Simulation summary

HSE06 gives the Si–Bi complex (Si$_\text{i}$–Bi$_\text{Si}$) in c-elemental silicon (ground-state configuration in each charge state) a trace of the relaxation volume tensor for q = -1, E$_{F}$ at the VBM of 24.1 Å^3, a ΔV$_{rel}$ (q = -1, E$_{F}$ = E$_{C}$) of 26.9 Å^3, a lowest (most negative or least positive) strain derivative of the formation energy among defect orientations, (001) biaxial tension, charge state -1, Fermi level at the valence band maximum of -320 meV/%, a largest (most positive) strain derivative of the formation energy among defect orientations, (001) biaxial tension, charge state -1, Fermi level at the valence band maximum of 85 meV/%, a minimum ∂E$_{form}$/∂ε over orientations, uniaxial tension along [110] with lateral relaxation, charge state -1, Fermi level at E$_{v}$ of -187 meV/% and a max. dE_f/dε over orientations (uniaxial stress ∥ [110], tensile ε > 0, q = -1, E$_{F}$ = E$_{VBM}$) of 42 meV/%.

DD-PBE0 on HSE06 geometries gives the F–F complex (F$_\text{i}$–F$_\text{O}$) in m-zirconium(IV) oxide (charge +1, spin 1/2, on the O site with 3 Zr at a mean 2.09 Å, about C1 symmetry, nucleus: F with 1 O at 2.09 Å, 3 Zr at 2.18 to 2.63 Å and 1 F at 2.24 Å, part of the defect, 2.09 Å from the atom with the most spin) a ¹⁹F isotropic hfc constant of 256 MHz, an anisotropic ¹⁹F hyperfine constant b (A∥ = a + 2b) of 265 MHz and an integrated spin magnetization in the atom's Voronoi volume of 0.131 electrons.

rev-vdW-DF2 gives adsorbed HCN on the aluminum-terminated (001) surface of θ-phase CuAl$_{2}$ precovered by 8.2 nitrogen atoms per square nanometer (lateral cell area: 1.46 nm²) (remark: the surface itself rearranges; the layer rearranges into a higher form than its reference, and a lower one may exist; the layer has a lower arrangement that the search missed; the search may have missed a lower arrangement of the layer; may include a further rebuilding of the surface) a shortest C–Al bond length between adsorbate and surface of 1.97 Å, a shortest N–Al bond length between adsorbate and surface of 1.86 Å, an intramolecular C–H bond length of the adsorbed species of 1.11 Å and an intramolecular C–N bond length of the adsorbed species of 1.32 Å.

HSE06 on r2SCAN geometries gives GaP (space group F-43m) doped with Si to 1.5×10²¹ cm⁻³ (6.25% substitution of Ga) (periodically doped with neutral impurities, r2SCAN cell parameters from before doping, excluding SOC) (remark: not checked against measurements) a Fermi energy measured from the bottom of the conduction band for rigid filling of the undoped host bands with as many electrons of 0.336 eV and a g(E$_{F}$) of the undoped host in the rigid-band model at equal electron concentration of 8.9e+21 per eV per cm³.

r2SCAN gives an O atom (bonded to 4 Zn; 3.55 Å from the defect) at an O vacancy with one H 3.4 Å away (charge -1; as H on metal; the missing O was bonded to 1 Ga and 2 Zn; the metals nearest to the vacant site are Zn at 1.6 Å, Zn at 1.7 Å, Zn at 2.1 Å, Zn at 2.2 Å and Zn at 3.3 Å) in amorphous In-Ga-Zn oxide (In:Ga:Zn = 1:1:4) (remark: such values missed their lab check; a learned potential made the glass; it may ionize in a larger cell; metals trap two of the electrons, and in HSE06 such forms are almost never as stable as charge +1; includes a lasting rearrangement of the glass) a nuclear quadrupole coupling constant C_Q of ¹⁷O of 2.58 MHz and an electric field gradient asymmetry parameter of 0.89.

PBEsol ΔSCF on r2SCAN+rVV10 geometries gives a surface Hf atom (bonded to 7 O and H; 3.7 Å below the adsorbate-free surface's top heavy atom) beside intact adsorbed AlHMe2 on amorphous HfO$_{2}$ with a surface OH density of 6.7 nm⁻² (adsorbed at a surface density of 0.84 × 10¹⁴ per cm²) (remark: its lab check passed, but had no case like this; one small patch, and a learned potential made the glass; its calibration, in a metal, may not carry over; less sure for a transition metal in a compound) a BE(Hf 4f7/2) relative to E$_{vac}$ of the surface prior to adsorption (single-line experimental calibration) of 20.47 eV.

G0W0 from r2SCAN + r2SCAN+rVV10 relaxation energies predicts that a Re-for-Cd substitution (Re$_\text{Cd}$) in hexagonal cadmium(II) selenide (remark: spin-orbit coupling matters here, and is left out; less sure for a partly filled d or f shell; not converged with the cell's size; not checked against measurements) has a trap level E$_{t}$ − E$_{v}$ (+/2+) of 0.94 eV.

HSE06 on r2SCAN geometries predicts that an In atom (neighbours O at 2.05, 2.14, 2.15, 2.15 and 2.31 Å; nearest metal Zn at 2.97 Å; 2.11 Å from the defect) with the most spin in its sphere at an O vacancy with one H 2.5 Å away (charge 0; as H on metal; the missing O was bonded to 3 In; the metals nearest to the vacant site are In at 2.1 Å, In at 2.1 Å, In at 2.2 Å, Zn at 2.9 Å and Ga at 3.5 Å) in a-InGaZnO$_{4}$ obtained at a quenching rate of 3 K ps⁻¹ (remark: a learned potential made the glass; it may ionize in a larger cell; this form is never the stable one in HSE06) has a spin-up minus spin-down s-electron count in the atomic PAW sphere of 0.044 electrons, an on-site p spin magnetisation within the PAW radius of 0.036 electrons and a d-projected spin population within the atomic PAW sphere of 0.012 electrons.

LC-ωPBE-D3(BJ)/SMD//B3LYP-D4 gives the aqueous cleavage of the Si-N bond of SiF3-NHBH2 (a cluster model of SiBN) by water (helped by H3PO4) (3 further explicit waters, etchant at 1 mol/L, associative path) (remark: this method missed its lab check) a Gibbs free energy of the fourth transition state (Si-N bond cleavage) relative to the separated reactants at 25 °C of 28.5 kJ/mol and a Gibbs free energy of the product complex relative to the separated reactants at 25 °C of -21.6 kJ/mol.

PBEsol gives nickel monoaluminide [Pm$\bar{3}$m] ((110)[001] shear test under a steady hydrostatic tensile preload of 2 GPa, otherwise free to deform, stress and strain zeroed after preloading) (remark: not checked against measurements; in r2SCAN an instability sets in before the peak) an ideal shear strength (first maximum of the true stress) of 16.2 GPa and a shear strain (engineering) at peak stress of 24.5 %.

HISS predicts that Ga interstitial near the amorphous Al$_{2}$O$_{3}$/amorphous InGa$_{3}$Zn$_{2}$O$_{8}$ interface (6.8 Å into the amorphous InGa3Zn2O8 from interface 1, bonded to 4 O at charge +3, bonded to 1 In + 3 O at charge +1) (remark: one site in one model; the glass itself may hold the carrier; not converged with the cell's size; the same calculation in HSE06 missed its lab check) has an E(+3/+1) − E$_{V}$, with E$_{V}$ of amorphous InGa$_{3}$Zn$_{2}$O$_{8}$ of 3.56 eV.

r2SCAN predicts that an O atom (bonded to 1 In, 1 Ga and 1 Zn; 2.69 Å from the defect) at interstitial H (charge +1; as a hydroxyl; nearest metals Zn at 2.3 Å, Zn at 2.5 Å, Zn at 2.5 Å, Zn at 2.6 Å and Ga at 2.8 Å) in amorphous indium gallium zinc oxide with an atomic ratio of In:Ga:Zn = 2:1:3 (remark: such values missed their lab check; a learned potential made the glass) has a nuclear quadrupole coupling constant C_Q of ¹⁷O of 3.92 MHz and an electric field gradient asymmetry parameter of 0.19.